According to r2SCAN on HSE06 geometries, a rhodium dopant on a hafnium site (Rh_Hf) in hafnium zirconate (HfZrO4) in Pc (polar orthorhombic phase, Hf and Zr in alternate (001) planes, charge 0, spin 1/2, about C1 symmetry, nucleus: O with 1 Rh at 2.07 Å, 2 Zr at 2.13 to 2.25 Å and 1 Hf at 2.35 Å, 2.07 Å from the atom with the most spin) has a ¹⁷O quadrupolar coupling constant C_Q of -4.49 MHz and an atomic spin population (Voronoi partitioning) of 0.098 electrons.
According to r2SCAN on HSE06 geometries, the carbon–sulfur complex (C_O–S_O) in baddeleyite-type hafnium(IV) oxide (charge -1, spin 1/2, on the O site with 4 Hf at a mean 2.20 Å and the O site with 3 Hf at a mean 2.08 Å, about C1 symmetry, nucleus: O with 4 Hf at 2.12 to 2.31 Å, 2.76 Å from the atom with the most spin) (remark: this charge is never the stable one) has a ¹⁷O quadrupolar coupling constant C_Q of -0.90 MHz and an atomic spin population (Voronoi partitioning) of 0.011 electrons.
At the r2SCAN on HSE06 geometries level, a chromium dopant on a zirconium site (Cr_Zr) in monoclinic zirconium(IV) oxide in P21/c (charge -2, spin 2, about C1 symmetry, nucleus: O with 1 Cr at 2.00 Å and 2 Zr at 2.00 to 2.10 Å, 2.0 Å from the atom with the most spin) shows a ¹⁷O quadrupolar coupling constant C_Q of -0.69 MHz and an atomic spin population (Voronoi partitioning) of 0.025 electrons.
At the PBEsol on HSE06 geometries level, a palladium dopant on an aluminum site (Pd_Al) in corundum (aluminum(III) oxide) (charge -2, spin 1/2, about C1 symmetry, nucleus: O with 3 Al at 1.80 to 1.92 Å and 1 Pd at 2.30 Å, 2.3 Å from the atom with the most spin) (remark: the sign means little, as η is near 1) shows a ¹⁷O quadrupolar coupling constant C_Q of 1.83 MHz.